Calculated properties

- C4H9NaO7 (P-1): r2SCAN+rVV10 average on-site force constant of Na 63 N/m, average on-site force constant of H 247 N/m, average on-site force constant of C 827 N/m, average on-site force constant of O 495 N/m
- Al$_9$Sr$_5$ (R-3m, #166): r²SCAN average on-site force constant of Sr 66 N/m, average on-site force constant of Al 72 N/m
- Na3BS3 (C2/c): r²SCAN average on-site force constant of Na 35 N/m, average on-site force constant of B 272 N/m, average on-site force constant of S 141 N/m
- TiTa3O6 (R-3): r2SCAN+U average on-site force constant of Ti 314 N/m, average on-site force constant of Ta 432 N/m, average on-site force constant of O 212 N/m
- In2S3 (R-3c): r²SCAN average on-site force constant of In 114 N/m, average on-site force constant of S 117 N/m
- PdLa$_2$O$_4$ (P4/ncc, #130): r²SCAN average on-site force constant of La 181 N/m, average on-site force constant of Pd 300 N/m, average on-site force constant of O 144 N/m
- ferroelectric cesium dihydrogen phosphate: r²SCAN average on-site force constant of Cs 31 N/m, average on-site force constant of H 191 N/m, average on-site force constant of P 1048 N/m, average on-site force constant of O 397 N/m
- BiF5 (I4/m): r2SCAN+rVV10 average on-site force constant of Bi 615 N/m, average on-site force constant of F 135 N/m
- Ti$_2$Ba$_5$N$_6$ (P-1, #2): r²SCAN average on-site force constant of Ba 90 N/m, average on-site force constant of Ti 431 N/m, average on-site force constant of N 151 N/m
- ditantalum silicide (I4/mcm, #140): r²SCAN average on-site force constant of Ta 226 N/m, average on-site force constant of Si 255 N/m
- In2AlP3 (I-4m2): r²SCAN average on-site force constant of In 149 N/m, average on-site force constant of Al 158 N/m, average on-site force constant of P 175 N/m
- La3PdO6 (R-3): r²SCAN average on-site force constant of La 192 N/m, average on-site force constant of Pd 313 N/m, average on-site force constant of O 128 N/m
- MnZnTe$_2$ (R3m, #160): r2SCAN+rVV10 average on-site force constant of Zn 81 N/m, average on-site force constant of Mn 98 N/m, average on-site force constant of Te 112 N/m
- ScMgRbCl$_6$ (P-31c, #163): r2SCAN+rVV10 average on-site force constant of Rb 31 N/m, average on-site force constant of Mg 93 N/m, average on-site force constant of Sc 173 N/m, average on-site force constant of Cl 71 N/m
- Cu2O3 (Fdd2): r²SCAN average on-site force constant of Cu 363 N/m, average on-site force constant of O 237 N/m
- Ra2MgMoO6 (Fm-3m): r²SCAN average on-site force constant of Ra 132 N/m, average on-site force constant of Mg 106 N/m, average on-site force constant of Mo 547 N/m, average on-site force constant of O 171 N/m
- ZrMnBa$_2$Se$_5$ (Cmc2$_1$, #36): r2SCAN+rVV10 average on-site force constant of Ba 73 N/m, average on-site force constant of Mn 107 N/m, average on-site force constant of Zr 118 N/m, average on-site force constant of Se 93 N/m
- potassium terephthalate (P2$_1$/c, #14): r2SCAN+rVV10 average on-site force constant of K 50 N/m, average on-site force constant of H 227 N/m, average on-site force constant of C 797 N/m, average on-site force constant of O 400 N/m
- ZnTe$_6$O$_{13}$ (R-3, #148): r²SCAN average on-site force constant of Zn 103 N/m, average on-site force constant of Te 392 N/m, average on-site force constant of O 193 N/m
- thallium pyrovanadate (P-3m1, #164): r²SCAN average on-site force constant of Tl 44 N/m, average on-site force constant of V 755 N/m, average on-site force constant of O 209 N/m
- InAgTeS (Cc, #9): r2SCAN+rVV10 average on-site force constant of Ag 48 N/m, average on-site force constant of In 132 N/m, average on-site force constant of Te 112 N/m, average on-site force constant of S 123 N/m
- Zn3ScAlO6 (R3m): r²SCAN average on-site force constant of Zn 183 N/m, average on-site force constant of Sc 245 N/m, average on-site force constant of Al 331 N/m, average on-site force constant of O 222 N/m
- CrGeS3 (P21/m): r2SCAN+rVV10 average on-site force constant of Cr 192 N/m, average on-site force constant of Ge 134 N/m, average on-site force constant of S 130 N/m
- Mg2SiO4 (Cmc21): r²SCAN average on-site force constant of Mg 193 N/m, average on-site force constant of Si 456 N/m, average on-site force constant of O 277 N/m
- NiMg$_{14}$CaO$_{16}$ (Pmmm, #47): r2SCAN+U average on-site force constant of Ca 298 N/m, average on-site force constant of Mg 178 N/m, average on-site force constant of Ni 221 N/m, average on-site force constant of O 192 N/m
- HgAsP (P3m1, #156): r2SCAN+rVV10 average on-site force constant of Hg 10 N/m, average on-site force constant of As 174 N/m, average on-site force constant of P 170 N/m
- NiCo$_4$ (I4/m, #87): r²SCAN average on-site force constant of Co 145 N/m, average on-site force constant of Ni 149 N/m
- BeCd$_3$Te$_4$ (P-43m, #215): r2SCAN+rVV10 average on-site force constant of Cd 80 N/m, average on-site force constant of Be 79 N/m, average on-site force constant of Te 112 N/m
- Pd$_2$AgS$_3$ (P-3m1, #164): r²SCAN average on-site force constant of Ag 43 N/m, average on-site force constant of Pd 225 N/m, average on-site force constant of S 142 N/m
- Ru$_2$B$_3$ (P6$_3$/mmc, #194): r²SCAN average on-site force constant of Ru 421 N/m, average on-site force constant of B 232 N/m
- DySI (Pmmn): r2SCAN+rVV10 average on-site force constant of Dy 138 N/m, average on-site force constant of S 118 N/m, average on-site force constant of I 56 N/m
- GaZnAgTe$_3$ (Cm, #8): r2SCAN+rVV10 average on-site force constant of Ag 57 N/m, average on-site force constant of Zn 86 N/m, average on-site force constant of Ga 123 N/m, average on-site force constant of Te 121 N/m